First-principles data

Calculations on the second intermediate in the aqueous cleavage of the Ti-O bond of Ti(OSiH3)2(OH)-OSiH3 (a cluster model of a silicate of Ti) by F⁻ (3 further explicit waters, etchant at 1 mol/L, a path on which the metal first binds the new group; at this point: with the bond whole and a new group other than water on the metal) with ωB97M-V/SMD//B3LYP-D4 yield a Wiberg bond order between the central Ti and the leaving O of 0.24, an IAO partial charge of the central Ti of 1.41 e, an IAO partial charge of the leaving oxygen atom of -0.86 e and a Ti-F Wiberg bond order (new bond) of 0.64.